DFT results

We ran WC on Ti6Ga2BC in Fm-3m and found that its calculated energy band gap is 0.0 eV.